crystal; symmetry; system; theory; remark; result
the aqueous half-reaction [Ru(NH3)(H2O)5]⁴⁺ + e⁻ ⇌ [Ru(NH3)(H2O)5]³⁺; -; -; PBE0-D3(BJ)/SMD//B3LYP-D4 with 12 explicit outer waters; the method's mean absolute error on like measurements is 0.19 V; standard redox potential (vs. SHE) 1.84 V
SiMe3(NEt2) adsorbed on β-Si3N4(0001) with 6.0 F and 6.0 NH per nm²; -; non-dissociative adsorption, θ = 0.67 nm⁻²; r2SCAN+rVV10; -; min. nonbonded d(H···H), adsorbate-surface 2.24 Å
gas-phase dissociative electron attachment e⁻ + SnH2(NMe2) → SnH2⁻ + NMe2; -; -; r2SCAN-D4//ωB97X-D3(BJ); not checked against measurements; thermochemical threshold at 0 K 0.28 eV
Si–C bond cleavage by aqueous OH⁻ in the low-k organosilicate cluster model Si(OSiH₃)₃-CH₃; -; associative attack at 1 molar etchant, with 3 more water molecules included explicitly; ωB97M-V/SMD//B3LYP-D4; "this method missed its lab check; B3LYP-D4 and ωB97M-V disagree, so the saddle may be misplaced"; "Gibbs free energy barrier at 25 °C (largest rise from the reactants or any preceding minimum) 133.7 kJ mol⁻¹; log10 of the Eyring rate constant per bond (s⁻¹) at 25 °C and 1 M etchant -10.6; log k2 (Eyring, per bond, k2 in M⁻¹ s⁻¹, 25 °C, infinite dilution) -10.6"
amorphous In-Ga-Zn oxide (In:Ga:Zn = 1:1:2); -; "O atom (bonded to 3 In and 1 Zn; 2.89 Å from the defect) at an O vacancy (charge 0; the missing O was bonded to 2 In and 2 Zn; nearest metals Zn at 1.7 Å, In at 1.7 Å, In at 2.3 Å, Zn at 3.0 Å and Ga at 3.5 Å)"; r2SCAN meta-GGA; "such values missed their lab check; a learned potential made the glass; the structure isn't a minimum in HSE06"; "oxygen-17 quadrupolar coupling C_Q 1.36 MHz; asymmetry ηQ of the quadrupole coupling tensor 0.61"
SiOCN (amorphous, 11 at% H, model formula Si₄₀O₄₀N₁₈C₁₀H₁₄); -; reaction Si-N + H2O → Si-OH + H-N of one molecule with one Si-N bond, for cleavage of one 1.73 Å bond selected for low transition-state energy, the Si under attack bound to 2 O, 1 N and 1 C, the leaving N to 3 Si at 107° and 135° from the bond; r2SCAN on r2SCAN+rVV10 geometries; "not checked against measurements; the glass is a bond-switching model"; pre-reactive complex energy relative to the separated reactants (free molecule and empty glass) -0.34 eV
gas-phase reaction MoCp(CO)2(NO) → MoCp(CO)(NO) + CO; -; -; CCSD(T)//PBE0-D3(BJ); a ground state's spin is unsure; DH_298 (bond dissociation enthalpy) 205.2 kJ mol⁻¹
indium gallium zinc oxide; R3m, No. 160; Li atom occupying an In lattice site (Li_In); r2SCAN meta-GGA; -; "number of unpaired spins in charge state +1 1; number of unpaired spins in charge state 0 0.0; number of unpaired spins in charge state -1 1; number of unpaired spins in charge state -2 0.0"
wurtzite ZnO alloyed with Li and Sc at 8.33% and 8.33% of the cation sites, respectively; -; zero stress, one Zn₄₀Li₄Sc₄O₄₈ special quasirandom structure (SQS); DFT (PBEsol); not checked against measurements; "basal-plane static dielectric constant at fixed strain 9.55; c-axis static dielectric constant, strain-clamped 11.94"
the aqueous cleavage of the Ge-Ge bond of Ge(GeH3)(OH)2-GeH3 (a cluster model of germanium) by water (helped by H3PO4); -; 3 further explicit waters, etchant at 1 mol/L, direct path with no adduct; PBE0-D3(BJ)/SMD//B3LYP-D4; this method missed its lab check; "G_rel of the reactant complex (RC) at 25 °C, with the infinitely separated reactants set to zero 4.8 kJ mol⁻¹; G(intermediate) − G(separated reactants) at 25 °C (bond broken, new group on the center) 129.0 kJ mol⁻¹; Gibbs energy ΔG at 25 °C of transition state 2 (2 hydrogen transfers) referenced to infinitely separated reactants 131.7 kJ mol⁻¹; relative Gibbs energy of the post-reaction complex (25 °C, separated reactants as zero) 11.3 kJ mol⁻¹"
loss of H⁺ from [In(CH₃N₅)(OH)(H₂O)₄]²⁺ to form [In(CH₃N₅)(OH)₂(H₂O)₃]⁺ in aqueous solution; -; ligand, in any protonation state: 5-aminotetrazolate; ωB97M-V/SMD//B3LYP-D4 with no outer waters and a literature proton hydration energy; "this method missed its lab check; the method's mean absolute error on like measurements is 4.1 log units"; "negative base-10 logarithm of the acid dissociation constant at 25 °C 2.8; ΔG° of reaction at 25 °C 15.8 kJ mol⁻¹"
LuGe₂; Cmcm, No. 63; -; r2SCAN meta-GGA; -; "cell parameter a 3.9479 Å; length of lattice vector b 15.8008 Å; unit cell dimension c 3.8399 Å"
a-MgSiO₃; -; reaction Si-O + HF → Si-F + H-O of one molecule with one Si-O bond, at one 1.59 Å bond between the attacked Si (bonded to 4 O) and the leaving O (bonded to 1 Si and 2 Mg, at 90° and 135° to the bond), selected for its low transition state; r2SCAN+rVV10; "not checked against measurements; a learned potential made the glass; other bonds change too; the search is unsure in glasses with a metal; counted from a lower form of the glass"; pre-reactive complex energy relative to the separated reactants (free molecule and empty glass) -1.11 eV
the gas-phase dissociative electron attachment e⁻ + SnH3(NiPr2) → SnH2(NiPr2)⁻ + H; -; -; ωB97M-V//ωB97X-D3(BJ); not checked against measurements; thermochemical threshold at 0 K 1.14 eV
ferroelectric LiNbO3; R3c; interstitial Ni, with the pure elements as reservoirs; HSE06 hybrid DFT; "a lower state may be missing; a hybrid suits this metal reservoir poorly; not checked against measurements"; ΔEf(q = 0) with the Fermi energy at the VBM 2.82 eV
Si-doped Σ5 (210)[001] symmetric tilt grain boundary in fcc Rh; -; solute coverage 1.24 atoms/nm²; DFT (PBEsol); the same calculation in r2SCAN missed its lab check; energy change on moving the solute from its most stable bulk Rh site to the most stable segregation site (negative if bound) -0.95 eV